First-principles data

Task: estimate the HSE06 result for tetragonal Ru3Ti in I4/mmm, No. 139 (on the lattice of TiAl3).
Answer: D(E) averaged from about 0.2 eV below to about 0.2 eV above E_F 1.019 states/eV per atom and mean Fermi speed 3.547 10⁵ m/s

Q: What does LDA give for orthorhombic Ta3HfCN2 in Imm2, No. 44 (remark: doubtful: it includes the strain energy of another functional's geometry)?
A: The E_f is -1.21 eV per atom.

Q: What does HSE12s give for a sheet of WMoO6 (+0.8% biaxial strain in its plane)?
A: The calculated bandgap is 3.06 eV.

Task: estimate the r2SCAN result for monoclinic Zn8Ag2AuCu3 in Pm, No. 6 (remark: doubtful: the cell's symmetry or starting geometry may have kept it from a lower structure).
Answer: atomic volume 14.9 Å³/atom